Computed values

compound  symmetry  case  functional  remark  calculated Eg [eV]  observed
Sb2S3  R-3m  (0001) in-plane biaxial strain of +0.5%  LDA  doubtful: the gap is so narrow that the bands may be crossed or inverted  0.13  unstrained Sb2S3 (antimonite, Pnma): band gap = 1.7 eV